First-principles data

At the DFT-r2SCAN level, a Ga atom (bonded to 4 O; 3.75 Å from the defect) at interstitial H (charge -1; as a hydroxyl; nearest metals In at 2.4 Å, In at 2.7 Å, In at 2.7 Å, In at 2.8 Å and In at 3.0 Å) in a-InGaO (In:Ga = 1:2) (remark: not checked against measurements; a learned potential made the glass; it may ionize in a larger cell; metals trap two of the electrons, and in HSE06 such forms are almost never as stable as charge +1; includes a lasting rearrangement of the glass; without the cell's charged background, about 0.2 eV higher per unit of positive charge; with the core hole its sign may differ) shows a Ga 1s binding energy shift without final-state effects, relative to the Ga average in the defect-free film of -0.33 eV and a ΔE_B(Ga 1s, initial state) with respect to the same site in the defect-free cell of -0.25 eV.

According to LC-ωPBE-D3(BJ)/SMD//B3LYP-D4, the aqueous cleavage of the Ge-F bond of Ge(OH)3-F by water (3 further explicit waters, in pure water, associative path) (remark: this method missed its lab check) has a Gibbs free energy barrier at 25 °C (largest rise from the reactants or any preceding minimum) of 41.8 kJ mol⁻¹ and a log10 of the Eyring rate constant per bond (s⁻¹) in pure water at 25 °C of 5.5.

At the optB88-vdW//rev-vdW-DF2 level, Ti(N(CH3)2)2Cl2 adsorbed on Si-terminated C54-TiSi2(111) (remark: the same calculation in rev-vdW-DF2 missed its lab check) shows an adsorption energy (negative values indicate binding) of -1.83 eV and an E_f [Ti(s)/CH₄(g)/NH₃(g)/HCl(g)/H₂(g) references] of -2.09 eV.

According to ωB97M-V//r2SCAN+rVV10, the reaction Ru(tmm)(CO)3 → Ru(tmm)(CO)2* + CO (Ru(tmm)(CO)3 = tricarbonyl(trimethylenemethane)ruthenium) at a full inhibitor layer of trimethoxy(propyl)silane (bound by Si(nPr)(OMe)3 + H* → SiC5H13O2* + CH4O; 2.5 per nm²), less one molecule per cell, on amorphous HfO2 with 6.7 OH per nm² (1.19 nm² cell) (remark: not checked against measurements; one patch of a glass that a learned potential made) has a transition-state energy relative to the separated reactants of 0.98 eV, an activation barrier from the adsorbed state of 1.71 eV, an E_TS(inhibited) − E_TS(uninhibited), each at its best site of 0.27 eV, a reaction energy to the adsorbed products, relative to the separated reactants of 0.77 eV and an E(separated products) − E(separated reactants) of 0.90 eV.

At the LAK on r2SCAN geometries level, an O atom (of a hydroxyl; neighbours In at 2.14 Å (which has 4 O), In at 2.25 Å (6 O), In at 2.40 Å (6 O); H at 0.990 Å; 0.99 Å from the defect) at interstitial H (charge +1; as a hydroxyl; nearest metals In at 2.6 Å, In at 2.7 Å, In at 2.8 Å, Ga at 2.8 Å and In at 3.0 Å) in amorphous phase of In-Ga-Zn-O with 3:1:1 cation stoichiometry (remark: such values missed their lab check; a learned potential made the glass) shows a ¹⁷O C_Q of -4.96 MHz and an electric field gradient asymmetry parameter of 0.30.

At the DFT-r2SCAN level, V_O–H complex near the a-Al₂O₃/a-InGaZnO₄ interface (1.5 Å into the amorphous InGaZnO4 from interface 1) (remark: one site in one model; a nearby site is lower; a lower state of another sort isn't counted; a lower structure may be missing; the passivant doesn't stay bonded at the defect; includes a wider rearrangement of the stack; not checked against measurements) shows a binding energy relative to interstitial H 4.7 Å into amorphous InGaZnO₄, bound positive, Fermi level at the amorphous InGaZnO₄ valence band edge of -0.27 eV, a hydrogen binding energy with respect to interstitial H 4.7 Å into amorphous InGaZnO₄ (positive = bound), Fermi level in the middle of the amorphous InGaZnO₄ band gap of -0.27 eV and a binding energy (positive if bound) relative to interstitial H 4.7 Å into the amorphous InGaZnO₄, Fermi level at the CBM of amorphous InGaZnO₄ of -0.27 eV.

At the harmonic transition-state theory on optB88-vdW//rev-vdW-DF2 level, SiClOCH(CH₂N(CH₃)₂)(CH₃)* → SiOCH(CH₂N(CH₃)₂)(CH₃)* + Cl* on the Si-terminated NiSi₂(111) surface (remark: the same calculation in rev-vdW-DF2 missed its lab check on barriers) shows a decadic logarithm of the forward rate coefficient in s⁻¹ at 200 °C of 10.4, a decadic logarithm of the forward rate coefficient in s⁻¹ at 300 °C of 10.9, a decadic logarithm of the forward rate coefficient in s⁻¹ at 400 °C of 11.2 and a log10 of the backward rate constant in site⁻¹ s⁻¹ at 300 °C and unit coverages of 8.6.

At the scalar-relativistic r2SCAN level, an isolated pair of neutral Ne and Rh atoms (lowest electronic state found) shows an energy difference ΔE between the second-lowest and lowest electronic configurations found at a separation of 1.4 Å of 0.11 eV, an energy difference ΔE between the second-lowest and lowest electronic configurations found at a separation of 1.5 Å of 0.01 eV, an energy difference ΔE between the second-lowest and lowest electronic configurations found at a separation of 1.6 Å of 0.12 eV, an energy difference ΔE between the second-lowest and lowest electronic configurations found at a separation of 1.8 Å of 0.24 eV, an energy difference ΔE between the second-lowest and lowest electronic configurations found at a separation of 2 Å of 0.05 eV and an energy difference ΔE between the second-lowest and lowest electronic configurations found at a separation of 2.2 Å of 0.15 eV.

According to rev-vdW-DF2, cyclo[C(CH₂)CHCHCHCH](ads) on Ru(0001) has a d_min(C–Ru), adsorbate C to surface Ru of 2.16 Å and a maximum C–C bond distance in the adsorbate of 1.48 Å.

According to DFT-HSE06, extra H atom at an interstitial site near the amorphous Al₂O₃/amorphous SiO₂ interface (5.1 Å into the amorphous SiO2 from interface 1, bonded to 1 O at charge +1, bonded to 1 Si at charge -1) (remark: one site in one model; its depth differs with its charge; this method missed its lab check; includes rebonding) has a mass-weighted atomic displacement on charge capture or emission, ΔQ (+1/-1) of 16.4 amu^½ Å.

At the r2SCAN+rVV10 + transition-state theory with a kT/h prefactor level, near-interface oxygen vacancy in a-HfO₂/a-SiO₂ (1.5 Å into the amorphous SiO2 from interface 1, total charge 0, reaction: the O vacancy + H2 → 2 H on its cations) (remark: one path at one site in one model; the H2 is bound to the site; not checked against measurements) shows a base-10 logarithm of the reverse rate constant (s⁻¹) including zero-point energy at 125 °C of 3.6 and a base-10 logarithm of the reverse rate constant (s⁻¹) including zero-point energy at 400 °C of 7.6.

According to rev-vdW-DF2, the reaction CH3CH(CH2)NC* → CH3C(CH2)NC* + H* on Ni(111) (remark: this method missed its lab check) has an activation barrier relative to the adsorbed reactant of 0.52 eV.

According to ωB97X-D3(BJ), gaseous GeF3(OH) (name: trifluoro(hydroxy)germane) has a Ge Hirshfeld charge of 0.73 e, a partial charge per F atom (Hirshfeld) of -0.21 e and an OH group charge (Hirshfeld) of -0.10 e.

According to r2SCAN+rVV10, MoCl5 adsorbed on AlN(0001), with NH2 on three in four of the top Al atoms and NH3 on the rest (coverage 1.00 per nm², intact) (remark: the gap nearly closes, so it's sensitive to the cell and method; the slab has an unscreened polarization field; at best metastable, as a reacted form is lower in r2SCAN+rVV10) has a surface deformation energy of 0.09 eV, a ΔE_def of the adsorbate of 0.10 eV, an adsorbate-surface interaction energy E_int at the adsorbed geometry of -0.89 eV, a nonlocal correlation contribution to the adsorption energy (dispersion) of -0.41 eV, a ΔZPE of adsorption of 0.01 eV and a highest adsorbate harmonic frequency of 455 cm-1.

According to PBEsol ΔSCF on r2SCAN+rVV10 geometries, a Cl atom (in Cl4HMoO; bonded to Mo; one of 4 alike) of the adsorbed product of the step O-H* + MoOCl4 → O-MoCl4(OH)* on α-cristobalite SiO2(101) with 4.9 single silanols per nm² (coverage 0.61 per nm²) (remark: its lab check passed, but had no case like this; the product may have lower forms) has a BE(Cl 2p3/2) relative to E_vac of the surface prior to adsorption (single-line experimental calibration) of 204.51 eV.

According to HSE06 on r2SCAN geometries, an O atom (bonded to 1 In, 1 Ga and 2 Zn; 2.60 Å from the defect) at interstitial H (charge -1; as H on metal; nearest metals Zn at 1.8 Å, In at 1.9 Å, Zn at 2.5 Å, Ga at 2.8 Å and In at 3.1 Å) in amorphous InGaZnO4 of low density (5.53 g/cm³) (remark: such values missed their lab check; a learned potential made the glass; usually not the lowest form at this charge) has a ¹⁷O C_Q of 3.93 MHz.